DFT results

With DFT-HSE06, we obtain for Ta on the Si site (Ta(Si)) in zinc-blende Si0.5Ge0.5 (alloy with ordered site occupancies, energetically preferred defect structure taken separately for each charge) (remark: a charge isn't stable at this strain; not checked against measurements) a ΔE^f (q = +1, EF = Ev, hydrostatic, ΔV/V0 = +1.5%) of 24 meV and a formation energy relative to the unstrained crystal at +2% biaxial strain in the (001) plane, most stable orientation, defect charge +1, Fermi energy at the valence band edge of 102 meV. With DFT-HSE06, we obtain for Al on Hf's site next to a vacancy of O in monoclinic HfO2 (P21/c) (in its lowest form at each charge) (remark: not checked against measurements) a ΔE^f (q = +1, EF = Ev, hydrostatic, ΔV/V0 = +1.5%) of 62 meV, a formation energy at -2% (001) biaxial strain relative to the unstrained crystal, charge state +1, Fermi level at the valence band maximum of -406 meV, a formation energy at +2% (001) biaxial strain relative to the unstrained crystal, charge state +1, Fermi level at the valence band maximum of 211 meV, a ΔE^f (q = +1, EF = Ev, σ ∥ [100], ε = -1%) of -45 meV and a ΔE^f (q = +1, EF = Ev, σ ∥ [100], ε = +1%) of 43 meV.